Compound, Space group, Theory, net magnetization [μB/atom]
Nb12VSn3, Pmmm, DFT-r2SCAN, 0.01